Relaxed structures from a DFT study of one Sr atom on free-standing monolayer h-BN with a 21.8° tilt boundary of pentagons and heptagons, with N-N bonds

They can include metastable forms and reference structures, such as a clean host or a free molecule. Learned potentials proposed many of the starting structures, and made any amorphous part.

A slab (B48N48Sr), relaxed in r2SCAN+rVV10:
97
Lattice="13.253 0 0 0 19.338 0 0 0 14" pbc="T T F"
N 2.925 19.322 5.129
N 9.55 19.321 5.142
B 3.79 1.094 5.25
N 5.16 0.701 5.31
N 11.788 0.701 5.296
B 10.413 1.092 5.256
B 3.789 18.217 5.285
B 10.411 18.217 5.282
N 5.16 18.61 5.332
N 11.789 18.61 5.31
B 1.534 19.335 5.392
B 8.156 19.325 5.41
N 0.962 1.351 5.531
B 6.178 1.671 5.538
B 12.803 1.673 5.526
N 3.297 2.385 5.464
N 9.923 2.382 5.479
N 3.297 16.93 5.527
N 9.922 16.932 5.535
N 7.588 1.349 5.551
B 1.873 2.515 5.617
B 8.497 2.509 5.633
B 6.178 17.645 5.58
B 12.798 17.642 5.558
N 0.962 17.969 5.604
N 7.587 17.966 5.584
N 5.684 3.048 5.72
N 12.311 3.048 5.714
B 4.272 3.395 5.746
B 1.877 16.799 5.679
B 8.496 16.807 5.692
B 10.898 3.394 5.75
B 4.274 15.923 5.825
B 10.895 15.923 5.818
N 5.684 16.271 5.792
N 12.311 16.269 5.772
N 1.402 3.847 5.898
N 8.028 3.845 5.909
B 6.616 4.122 5.966
B 13.242 4.123 5.96
B 6.616 15.199 6.049
B 13.241 15.195 6.034
N 1.402 15.474 5.98
N 8.028 15.476 5.99
N 3.791 4.711 6.067
N 10.417 4.71 6.071
B 2.355 4.914 6.138
B 8.981 4.912 6.144
B 2.357 14.407 6.23
B 8.981 14.41 6.231
N 3.791 14.612 6.159
N 10.417 14.612 6.155
N 6.147 5.463 6.255
N 12.774 5.463 6.253
B 4.742 5.774 6.317
B 11.368 5.773 6.318
N 6.147 13.86 6.343
N 12.774 13.858 6.331
B 4.743 13.547 6.404
B 11.368 13.547 6.396
N 1.876 6.22 6.494
N 8.502 6.219 6.497
B 0.455 6.516 6.544
B 7.081 6.516 6.547
N 4.278 7.11 6.626
N 10.905 7.11 6.625
B 0.455 12.803 6.62
B 7.081 12.803 6.625
N 1.876 13.102 6.581
N 8.502 13.103 6.583
N 4.278 12.209 6.695
N 10.905 12.209 6.69
B 2.85 7.24 6.79
B 9.477 7.24 6.791
B 5.188 8.251 6.825
B 11.814 8.251 6.823
N 6.597 7.866 6.853
N 13.224 7.866 6.851
B 5.188 11.063 6.866
B 11.814 11.063 6.862
N 6.598 11.449 6.906
N 13.224 11.449 6.903
B 2.851 12.076 6.861
B 9.477 12.076 6.858
N 4.639 9.656 6.978
N 11.265 9.656 6.975
N 2.365 8.477 7.241
N 8.992 8.477 7.24
B 0.967 8.824 7.186
B 7.594 8.824 7.187
B 3.198 9.653 7.205
B 9.825 9.653 7.204
B 0.967 10.483 7.214
B 7.594 10.483 7.215
N 2.366 10.829 7.282
N 8.993 10.829 7.281
Sr 0.761 18.202 8.871

A slab (B48N48Sr), relaxed in r2SCAN+rVV10:
97
Lattice="13.253 0 0 0 19.338 0 0 0 14" pbc="T T F"
N 2.925 19.327 5.387
N 9.558 19.327 5.413
B 3.789 1.097 5.51
B 10.408 1.102 5.546
B 3.789 18.22 5.525
N 5.161 0.704 5.561
B 10.408 18.216 5.558
N 5.161 18.613 5.57
B 1.533 19.328 5.644
N 11.782 0.704 5.686
N 3.299 2.389 5.73
N 9.923 2.395 5.723
N 9.923 16.924 5.747
N 11.782 18.615 5.694
B 8.152 19.328 5.653
N 0.965 1.356 5.79
N 7.589 1.354 5.785
B 6.178 1.676 5.783
B 12.817 1.688 5.827
N 3.299 16.931 5.758
B 6.178 17.644 5.801
B 12.816 17.632 5.846
N 0.965 17.964 5.806
N 7.589 17.965 5.798
B 1.876 2.52 5.881
B 8.494 2.518 5.876
B 1.876 16.801 5.908
B 8.494 16.802 5.9
N 5.686 3.052 5.976
N 12.314 3.06 5.972
B 4.274 3.399 6.01
B 10.899 3.407 6.002
B 4.274 15.922 6.043
B 10.9 15.914 6.033
N 5.686 16.269 6.005
N 12.314 16.262 6.003
N 1.404 3.851 6.167
N 8.028 3.852 6.156
B 6.616 4.127 6.223
B 13.247 4.134 6.223
N 1.404 15.471 6.202
N 8.029 15.47 6.189
N 3.793 4.713 6.338
N 10.419 4.719 6.322
B 6.616 15.195 6.256
B 13.247 15.189 6.257
B 2.358 4.917 6.412
B 8.982 4.918 6.4
B 2.358 14.405 6.448
B 8.982 14.404 6.436
N 3.793 14.609 6.374
N 10.419 14.604 6.359
N 6.149 5.466 6.52
N 12.777 5.471 6.514
N 12.777 13.852 6.55
B 4.744 5.777 6.587
B 11.371 5.781 6.578
B 4.744 13.545 6.62
B 11.371 13.542 6.612
N 6.149 13.856 6.554
N 1.878 6.222 6.769
N 8.504 6.223 6.762
B 0.458 6.522 6.814
B 7.083 6.519 6.813
B 0.458 12.8 6.846
B 7.083 12.802 6.843
N 1.879 13.1 6.804
N 8.504 13.099 6.796
N 4.28 7.112 6.897
N 10.907 7.114 6.889
N 4.28 12.208 6.923
N 10.907 12.206 6.916
B 2.853 7.243 7.065
B 9.479 7.243 7.058
N 6.6 7.869 7.119
N 13.227 7.87 7.12
B 5.19 8.254 7.089
B 11.817 8.255 7.087
B 5.19 11.065 7.104
B 11.817 11.064 7.102
N 13.227 11.449 7.141
N 6.6 11.45 7.139
B 2.853 12.076 7.092
B 9.479 12.076 7.085
N 4.641 9.659 7.233
N 11.267 9.659 7.23
N 2.368 8.481 7.513
N 8.995 8.481 7.508
B 0.97 8.828 7.455
B 7.596 8.828 7.45
B 3.2 9.658 7.464
B 9.826 9.658 7.459
B 0.97 10.487 7.465
B 7.596 10.488 7.46
N 2.369 10.834 7.529
N 8.995 10.834 7.523
Sr 11.511 0.023 8.613

A slab (B48N48Sr), relaxed in r2SCAN+rVV10:
97
Lattice="13.253 0 0 0 19.338 0 0 0 14" pbc="T T F"
N 2.944 0.007 5.38
N 9.578 0.006 5.427
B 3.808 1.112 5.532
B 3.808 18.235 5.487
B 10.428 18.23 5.544
N 5.18 18.627 5.542
B 1.552 0.003 5.642
N 5.18 0.719 5.57
B 10.428 1.115 5.587
B 8.171 0.003 5.656
N 11.801 0.715 5.721
N 3.318 16.94 5.691
N 9.943 16.934 5.697
N 11.801 18.626 5.693
N 0.984 1.366 5.822
N 7.608 1.364 5.813
B 6.197 1.686 5.813
N 3.318 2.398 5.781
N 9.943 2.404 5.787
B 1.896 16.809 5.848
B 8.513 16.81 5.846
B 12.836 17.641 5.813
B 6.197 17.654 5.757
N 0.984 17.974 5.774
N 7.608 17.976 5.766
B 12.836 1.697 5.871
B 1.896 2.528 5.932
B 8.513 2.527 5.929
N 5.705 16.275 5.935
N 12.333 16.268 5.942
N 5.705 3.059 6.029
N 12.333 3.066 6.038
B 4.293 15.928 5.966
B 10.919 15.92 5.968
B 4.293 3.406 6.069
B 10.919 3.413 6.072
N 1.424 15.475 6.125
N 8.047 15.474 6.114
N 1.424 3.857 6.233
N 8.047 3.858 6.22
B 0.014 15.192 6.184
B 6.635 15.199 6.179
B 0.014 4.139 6.291
B 6.635 4.133 6.284
N 3.812 14.612 6.289
N 10.438 14.607 6.28
N 3.812 4.718 6.404
N 10.438 4.724 6.396
B 2.378 14.409 6.365
B 9.001 14.408 6.357
B 2.378 4.923 6.478
B 9.001 4.924 6.469
B 4.763 13.55 6.543
B 11.39 13.546 6.539
N 6.168 13.86 6.475
N 12.796 13.855 6.473
N 6.168 5.472 6.582
N 12.796 5.476 6.582
B 4.763 5.783 6.646
B 11.39 5.787 6.644
N 1.898 13.104 6.726
N 8.523 13.104 6.72
N 1.898 6.229 6.832
N 8.523 6.23 6.826
B 0.477 12.805 6.777
B 7.102 12.808 6.774
B 0.477 6.53 6.872
B 7.102 6.528 6.868
N 4.299 7.122 6.942
N 10.926 7.123 6.94
N 4.299 12.216 6.86
N 10.926 12.214 6.857
B 2.872 12.086 7.03
B 9.498 12.086 7.025
B 2.872 7.255 7.112
B 9.498 7.255 7.108
B 5.209 8.266 7.113
B 11.836 8.267 7.115
B 5.209 11.077 7.066
B 11.836 11.075 7.067
N 6.619 11.461 7.091
N 13.246 11.46 7.095
N 6.619 7.881 7.153
N 13.246 7.882 7.158
N 4.66 9.673 7.225
N 11.286 9.673 7.226
B 0.989 10.506 7.439
B 7.615 10.506 7.434
N 2.388 8.501 7.539
N 9.014 8.501 7.535
B 0.99 8.847 7.472
B 7.615 8.847 7.466
B 3.22 9.676 7.458
B 9.845 9.676 7.455
N 2.388 10.853 7.491
N 9.013 10.853 7.487
Sr 11.538 19.293 8.62

A slab (B48N48Sr), relaxed in r2SCAN+rVV10:
97
Lattice="13.253 0 0 0 19.338 0 0 0 14" pbc="T T F"
Sr 12.145 19.331 4.575
N 2.938 -0.001 7.326
N 9.562 -0.001 7.3
N 11.807 0.721 7.38
B 3.801 1.106 7.448
B 10.418 1.111 7.403
B 10.418 18.226 7.407
N 11.807 18.617 7.382
N 5.173 0.714 7.497
B 3.801 18.231 7.452
N 5.173 18.624 7.499
B 1.545 0 7.571
B 8.164 0 7.577
N 0.972 1.36 7.736
N 7.601 1.359 7.734
B 6.189 1.682 7.724
B 12.825 1.691 7.701
N 3.308 2.395 7.678
N 9.935 2.389 7.677
N 3.308 16.944 7.686
N 9.935 16.949 7.685
B 12.825 17.647 7.706
B 6.189 17.656 7.729
N 0.972 17.978 7.74
N 7.601 17.979 7.738
B 1.886 2.523 7.827
B 8.507 2.518 7.828
B 1.886 16.815 7.834
B 8.507 16.82 7.835
N 5.697 3.057 7.921
N 12.323 3.052 7.919
N 5.697 16.282 7.929
N 12.323 16.286 7.927
B 4.284 3.404 7.952
B 10.91 3.402 7.95
B 4.284 15.934 7.961
B 10.91 15.937 7.959
N 1.414 3.854 8.111
N 8.041 3.851 8.113
N 1.414 15.485 8.12
N 8.041 15.488 8.123
B 0.004 4.13 8.167
B 6.628 4.13 8.167
B 0.004 15.208 8.176
B 6.628 15.209 8.176
N 3.803 4.719 8.276
N 10.431 4.714 8.278
B 2.368 4.922 8.346
B 8.994 4.918 8.348
N 3.803 14.62 8.286
N 10.431 14.625 8.288
B 2.368 14.417 8.356
B 8.994 14.421 8.357
N 6.16 5.471 8.457
N 12.787 5.468 8.459
B 4.755 5.783 8.518
B 11.381 5.78 8.518
B 4.755 13.556 8.527
B 11.381 13.558 8.527
N 6.16 13.868 8.466
N 12.787 13.87 8.468
N 1.888 6.228 8.697
N 8.516 6.226 8.697
B 0.468 6.525 8.742
B 7.094 6.525 8.741
B 7.094 12.813 8.75
N 1.888 13.11 8.707
N 8.516 13.112 8.706
N 4.291 7.12 8.818
N 10.918 7.118 8.816
N 4.291 12.218 8.825
N 10.918 12.22 8.823
B 0.468 12.813 8.75
B 2.863 7.252 8.982
B 9.49 7.25 8.98
N 6.611 7.877 9.036
N 13.236 7.877 9.036
B 5.201 8.263 9.003
B 11.827 8.262 9
B 5.201 11.075 9.007
B 11.827 11.076 9.004
N 6.611 11.461 9.041
N 13.236 11.461 9.041
B 2.863 12.087 8.99
B 9.49 12.088 8.987
N 4.652 9.669 9.139
N 11.278 9.669 9.134
N 2.378 8.493 9.421
N 9.006 8.493 9.416
B 0.98 8.839 9.358
B 7.607 8.839 9.356
B 3.211 9.668 9.366
B 9.837 9.668 9.361
B 0.98 10.498 9.361
B 7.607 10.498 9.359
N 2.378 10.844 9.425
N 9.006 10.844 9.42

A slab (B48N48Sr), relaxed in r2SCAN+rVV10:
97
Lattice="13.253 0 0 0 19.338 0 0 0 14" pbc="T T F"
Sr 2.818 0.024 4.385
N 2.918 19.331 7.43
N 9.547 19.33 7.473
B 3.787 1.1 7.636
B 10.409 1.096 7.628
B 3.787 18.218 7.594
B 10.409 18.221 7.581
N 11.783 18.613 7.645
N 5.154 0.703 7.684
N 11.783 0.703 7.675
N 5.154 18.614 7.657
B 8.153 19.327 7.733
N 3.292 16.934 7.821
N 9.918 16.928 7.79
B 1.52 19.327 7.751
N 0.959 1.343 7.931
N 7.583 1.347 7.917
B 6.177 1.671 7.921
B 12.797 1.667 7.921
N 3.292 2.375 7.907
N 9.918 2.38 7.884
B 8.493 16.8 7.943
B 6.177 17.639 7.864
B 12.797 17.642 7.863
N 0.959 17.967 7.885
N 7.583 17.963 7.869
B 1.865 2.506 8.043
B 8.493 2.506 8.029
N 5.68 16.265 8.047
N 12.306 16.265 8.039
B 1.865 16.802 7.962
N 5.68 3.039 8.14
N 12.306 3.039 8.136
B 4.269 15.918 8.083
B 10.893 15.917 8.062
B 4.269 3.386 8.182
B 10.893 3.387 8.168
N 1.397 15.468 8.232
N 8.023 15.465 8.219
N 1.397 3.835 8.336
N 8.023 3.837 8.326
B 6.613 15.188 8.282
B 13.237 15.189 8.282
B 6.612 4.114 8.387
B 13.237 4.113 8.388
N 3.787 14.603 8.398
N 10.413 14.601 8.383
N 3.787 4.699 8.508
N 10.413 4.7 8.498
B 2.35 14.4 8.466
B 8.977 14.398 8.454
B 2.351 4.902 8.575
B 8.977 4.903 8.567
B 4.738 13.538 8.639
B 11.364 13.537 8.631
N 6.143 13.848 8.573
N 12.769 13.849 8.57
N 6.143 5.453 8.68
N 12.769 5.453 8.679
B 4.738 5.765 8.742
B 11.364 5.765 8.737
N 1.871 13.093 8.816
N 8.498 13.091 8.81
N 1.872 6.21 8.922
N 8.498 6.211 8.919
N 4.274 12.202 8.947
N 10.9 12.202 8.942
B 0.45 12.795 8.863
B 7.077 12.794 8.862
B 0.45 6.509 8.959
B 7.077 6.51 8.959
N 4.274 7.105 9.031
N 10.9 7.105 9.027
B 5.183 11.062 9.147
B 11.809 11.062 9.144
B 2.846 12.073 9.111
B 9.473 12.072 9.107
B 2.846 7.237 9.195
B 9.473 7.238 9.193
N 6.593 7.865 9.239
N 13.219 7.864 9.238
B 5.184 8.25 9.197
B 11.81 8.25 9.194
N 6.593 11.447 9.173
N 13.219 11.447 9.172
N 4.634 9.658 9.306
N 11.261 9.658 9.304
B 0.963 8.831 9.544
B 7.59 8.831 9.546
B 3.193 9.661 9.533
B 9.82 9.661 9.532
B 0.962 10.49 9.51
B 7.589 10.49 9.511
N 2.361 8.486 9.615
N 8.988 8.486 9.615
N 2.361 10.837 9.565
N 8.988 10.837 9.564

A slab (B48N48Sr), relaxed in r2SCAN+rVV10:
97
Lattice="13.253 0 0 0 19.338 0 0 0 14" pbc="T T F"
Sr 12.135 0.055 4.564
N 2.94 0.007 7.315
N 9.564 0.007 7.292
N 11.809 0.726 7.387
B 10.42 1.115 7.42
B 3.803 18.235 7.414
B 10.42 18.232 7.372
N 11.809 18.623 7.357
N 5.175 0.717 7.502
B 3.803 1.11 7.463
N 5.175 18.628 7.472
B 1.547 0.003 7.56
B 8.165 0.003 7.567
N 3.31 16.942 7.62
N 9.937 16.948 7.622
B 6.191 1.681 7.747
B 12.827 1.691 7.722
N 3.311 2.393 7.718
N 9.938 2.388 7.72
B 12.827 17.647 7.661
B 6.191 17.656 7.684
N 0.974 17.977 7.699
N 7.602 17.979 7.7
N 0.974 1.36 7.751
N 7.602 1.358 7.751
B 1.888 16.813 7.772
B 8.509 16.818 7.776
B 1.888 2.521 7.863
B 8.509 2.516 7.866
B 4.286 15.93 7.887
B 10.912 15.933 7.887
N 5.698 16.278 7.861
N 12.325 16.283 7.859
N 12.326 3.049 7.961
N 5.699 3.054 7.964
B 4.287 3.401 8
B 10.913 3.398 7.999
N 1.416 15.48 8.043
N 8.043 15.483 8.048
B 0.006 15.203 8.101
B 6.63 15.204 8.102
N 1.416 3.85 8.16
N 8.043 3.846 8.164
B 0.006 4.126 8.215
B 6.63 4.125 8.217
N 3.805 14.614 8.204
N 10.433 14.619 8.208
N 3.805 4.714 8.33
N 10.433 4.709 8.333
B 2.37 14.411 8.275
B 8.996 14.415 8.279
B 2.37 4.917 8.398
B 8.996 4.913 8.401
N 6.162 13.863 8.39
N 12.788 13.865 8.392
N 6.162 5.466 8.508
N 12.789 5.464 8.508
B 4.757 13.551 8.452
B 11.383 13.554 8.454
B 4.757 5.779 8.566
B 11.383 5.776 8.566
N 1.89 13.106 8.631
N 8.518 13.108 8.632
N 1.891 6.225 8.746
N 8.518 6.222 8.747
B 0.47 12.81 8.681
B 7.096 12.81 8.681
B 0.47 6.523 8.784
B 7.096 6.523 8.785
N 4.293 12.216 8.763
N 10.92 12.218 8.762
N 4.293 7.119 8.854
N 10.92 7.117 8.852
B 2.865 12.086 8.927
B 9.492 12.088 8.926
B 2.865 7.252 9.018
B 9.492 7.25 9.016
B 5.203 8.264 9.018
B 11.829 8.263 9.015
B 5.202 11.076 8.965
B 11.829 11.077 8.963
N 6.612 11.461 8.991
N 13.238 11.462 8.99
N 6.613 7.878 9.061
N 13.239 7.878 9.06
N 4.654 9.672 9.126
N 11.28 9.672 9.121
B 9.839 9.675 9.348
B 0.982 10.505 9.328
B 7.609 10.505 9.327
N 2.381 8.501 9.436
N 9.008 8.5 9.432
B 0.982 8.846 9.364
B 7.609 8.846 9.363
B 3.213 9.675 9.352
N 2.38 10.851 9.383
N 9.008 10.851 9.379

A slab (B48N48Sr), relaxed in r2SCAN+rVV10:
97
Lattice="13.253 0 0 0 19.338 0 0 0 14" pbc="T T F"
N 11.805 18.547 5.646
B 12.759 17.6 5.924
B 10.49 18.286 6.029
N 9.921 16.943 6.139
N 2.896 0.034 6.326
B 10.875 15.874 6.263
N 12.304 16.189 6.277
B 3.77 18.267 6.295
B 1.845 16.814 6.425
B 8.509 16.812 6.417
N 3.28 16.956 6.352
N 0.898 17.956 6.391
N 5.154 18.644 6.394
B 1.47 0.021 6.535
N 5.163 0.725 6.54
N 5.684 16.284 6.547
B 6.193 17.675 6.482
N 7.618 17.98 6.522
B 3.778 1.113 6.554
N 10.404 14.561 6.635
B 13.238 15.138 6.579
N 1.391 15.448 6.595
N 8.028 15.462 6.619
B 4.267 15.938 6.553
B 6.614 15.197 6.72
B 8.26 19.313 6.74
B 6.207 1.651 6.843
B 8.971 14.377 6.787
N 3.788 14.604 6.81
N 9.705 19.264 6.801
N 7.629 1.312 6.932
N 3.288 2.379 6.866
B 11.358 13.511 6.95
N 12.768 13.81 6.901
B 2.353 14.393 6.854
N 0.924 1.341 6.952
B 1.851 2.5 7.008
N 6.144 13.854 7.001
B 8.537 2.469 7.129
N 5.7 3.029 7.065
B 4.28 3.382 7.104
B 4.739 13.546 7.075
N 12.319 3.079 7.237
N 1.872 13.093 7.231
N 8.497 13.088 7.201
B 10.533 1.006 7.322
B 12.773 1.678 7.349
N 9.953 2.31 7.255
B 10.908 3.377 7.315
N 8.045 3.831 7.259
N 1.407 3.853 7.265
B 6.633 4.111 7.275
B 13.248 4.15 7.312
B 0.453 12.787 7.277
B 7.076 12.804 7.303
N 3.802 4.711 7.387
N 10.42 4.725 7.421
B 2.364 4.92 7.443
N 4.276 12.221 7.427
N 10.898 12.205 7.362
B 8.987 4.917 7.455
N 6.158 5.469 7.507
N 12.78 5.508 7.495
B 4.752 5.784 7.561
B 11.372 5.802 7.553
B 2.849 12.096 7.594
B 9.471 12.087 7.55
N 8.505 6.248 7.714
N 1.885 6.251 7.72
B 7.086 6.541 7.736
B 0.463 6.56 7.731
B 5.185 11.091 7.689
B 11.81 11.085 7.659
N 6.595 11.476 7.687
N 13.222 11.469 7.68
N 4.285 7.14 7.788
N 10.905 7.156 7.766
N 11.834 0.758 7.855
B 9.478 7.286 7.936
B 5.191 8.289 7.893
B 11.817 8.298 7.879
N 4.639 9.704 7.93
N 11.262 9.707 7.915
B 2.858 7.282 7.95
N 6.6 7.91 7.953
N 13.229 7.925 7.951
B 9.823 9.718 8.149
B 0.968 10.544 8.097
B 7.592 10.543 8.084
N 2.365 10.896 8.132
N 8.991 10.896 8.112
B 0.972 8.894 8.227
B 7.594 8.89 8.216
B 3.2 9.717 8.167
N 2.372 8.55 8.32
N 8.993 8.552 8.308
Sr 11.875 17.899 8.354

A slab (B48N48Sr), relaxed in r2SCAN+rVV10:
97
Lattice="13.253 0 0 0 19.338 0 0 0 14" pbc="T T F"
Sr 13.033 0.025 4.804
N 11.788 1.308 6.189
N 11.787 18.05 6.16
N 9.638 0.007 6.664
B 10.467 1.223 6.709
B 10.466 18.128 6.683
N 2.912 0.003 6.987
B 12.718 1.895 7.049
B 12.717 17.449 7.01
B 1.484 0.002 7.113
B 8.264 0.003 7.145
B 3.788 1.11 7.117
N 0.907 1.401 7.138
N 0.906 17.942 7.108
B 3.788 18.232 7.092
N 5.164 18.626 7.143
N 5.164 0.717 7.159
N 3.29 2.402 7.329
N 3.291 16.936 7.278
N 7.628 1.335 7.408
B 6.21 1.658 7.421
B 1.854 2.534 7.433
B 1.853 16.803 7.384
N 9.941 16.994 7.418
B 6.21 17.68 7.391
N 7.628 18.004 7.384
N 9.941 2.344 7.464
B 8.529 2.478 7.634
B 4.281 15.945 7.617
N 5.697 16.303 7.615
B 8.529 16.858 7.592
N 5.697 3.031 7.666
B 4.281 3.389 7.675
N 12.305 16.253 7.744
N 12.305 3.08 7.801
B 10.886 3.364 7.842
N 1.4 3.846 7.848
N 1.4 15.487 7.784
B 10.885 15.969 7.785
B 6.629 15.242 7.932
N 8.039 15.533 7.945
N 8.039 3.8 8.002
B 6.629 4.091 7.989
N 3.797 4.7 8.029
N 3.797 14.632 7.963
B 13.242 15.213 7.99
B 13.242 4.119 8.054
B 2.359 4.903 8.121
B 2.359 14.43 8.055
B 4.75 13.572 8.237
N 6.154 13.894 8.213
B 8.979 14.462 8.219
N 10.411 14.667 8.188
N 10.411 4.665 8.251
B 8.979 4.871 8.28
N 6.154 5.439 8.272
B 4.75 5.761 8.296
N 12.778 13.888 8.343
N 12.778 5.444 8.407
B 11.366 13.597 8.416
B 11.366 5.736 8.476
N 1.883 6.205 8.516
N 4.284 12.229 8.532
B 7.082 12.836 8.522
N 1.883 13.128 8.453
N 8.5 13.141 8.534
N 8.5 6.193 8.592
B 0.46 6.508 8.616
B 7.082 6.498 8.574
N 4.284 7.106 8.579
B 0.46 12.826 8.559
N 10.905 7.092 8.727
B 5.192 11.083 8.726
B 2.858 12.098 8.71
N 10.905 12.244 8.681
B 2.859 7.239 8.759
B 9.473 7.228 8.848
N 6.598 7.864 8.811
B 5.192 8.254 8.753
B 11.814 11.089 8.833
N 6.598 11.473 8.777
N 13.229 11.469 8.84
B 9.473 12.109 8.803
N 13.229 7.869 8.878
B 11.814 8.249 8.861
N 4.647 9.67 8.858
N 11.267 9.67 8.955
B 0.979 8.841 9.137
B 7.589 8.84 9.106
B 3.208 9.671 9.086
B 9.819 9.671 9.143
B 0.979 10.502 9.118
B 7.588 10.502 9.089
N 2.378 10.849 9.138
N 2.379 8.495 9.167
N 8.984 8.497 9.196
N 8.984 10.846 9.17
